{"compound": "bare β-Mo2N(001)", "system": "recoil ejection of Mo from the surface, T = 0 K, cell area A = 1.44 nm², outward recoil ⊥ surface, Mo bound to 2 substrate N atoms, height −0.43 Å relative to the topmost atom", "method": "r2SCAN molecular dynamics", "remark": "not checked against measurements", "threshold recoil energy [eV]": 7.63, "ratio of the threshold recoil energy to the frozen-atom removal energy": 1.01}
{"compound": "MoOCl3* → MoOCl2* + Cl* on Mo(321)", "method": "RPBE//rev-vdW-DF2", "remark": "it probably has a faster way to split; no saddle, as the path falls straight to the products", "energy of the proposed path's top above the adsorbed reactant [eV]": 0.12}
{"compound": "a Si dangling bond (backed by two C and one N) near the interface of nitrided SiO2 on 4H-SiC(11-20)", "system": "0.6 Å into the 4H-SiC from interface 1, total charge 0, reaction: Si• + H2O → Si-OH + H", "method": "HISS", "remark": "one path at one site in one model; the bonds that change differ from those named; the reactants have a lower arrangement; not checked against measurements", "energy of the initial state relative to the neutral dangling bond alone and H2O in the gas [eV]": 0.07}
{"compound": "β-Si3N4(0001) with 6.0 NH2/nm² and 6.0 NH/nm²", "system": "band of the rock of NH2 bonded to Si (one mode per cell) at the reacting site after the step N-HfCl2(NH2)* + NH3 → N-HfCl(NH2)2* + HCl (earlier: HfCl4 binds at N-H and loses Cl as HCl, then NH3 replaces the grafted group's Cl with NH2, releasing HCl), computational cell 1.5 nm² in area", "method": "r2SCAN+rVV10", "remark": "the product may have lower forms; less sure, as it couples to atoms that were held", "share of the named motion in the band [%]": 79}
{"compound": "clean Si(001)-2×1", "system": "band of the Si-Sn stretch of SnH3 bonded to Si (mixed with the motion of the slab's own bonds; one mode per cell) at the reacting site after the step SnH4(g) → SnH3* + H* (at the two atoms of one dimer (bare Si and bare Si)), 2.4 nm² cell", "method": "PBEsol", "remark": "not checked against measurements; the product may have lower forms; less sure, as it couples to atoms that were held", "infrared intensity (per cell, field normal to the surface) [km/mol]": 0.4}
{"compound": "amorphous SiO2 surface with an F coverage of 4.1 nm⁻²", "system": "ligand transfer F* + Ga(CH3)3 → CH3* + GaF(CH3)2, which hands CH3 to a top Si atom (originally bonded to 3 O and 1 F), periodic surface cell, 1.45 nm² in area", "method": "rev-vdW-DF2//r2SCAN+rVV10", "remark": "not checked against measurements; one patch of a glass that a learned potential made; the surface is metastable, as it has a lower form", "adsorption energy before reaction (negative if bound) [eV]": -0.51, "reaction energy (from the separated reactants to the separated products) [eV]": -0.03, "reaction energy (from the separated reactants to the adsorbed products, before desorption) [eV]": -0.47, "desorption energy of the gaseous product [eV]": 0.45}
{"compound": "amorphous indium gallium oxide with an atomic In:Ga ratio of 3:1", "system": "In atom (bonded to 5 O at 2.05 to 2.21 Å), melt-quench model no. 5, without defects", "method": "r2SCAN", "remark": "such values missed their lab check, which had only other elements; a learned potential made the glass", "quadrupole coupling C_Q of ¹¹⁵In [MHz]": 113, "field-gradient asymmetry η": 0.74}
{"compound": "bare InP(110)", "system": "Cl atom (bonded to Si, and to In of the surface) of intact adsorbed SiMe3Cl, coverage 0.68 per nm²", "method": "PBEsol ΔSCF on r2SCAN+rVV10 geometries", "remark": "not checked against measurements", "core-level Cl 2p3/2 binding-energy shift (relative to Cl bonded to Si in gaseous SiMe3Cl) [eV]": -0.49}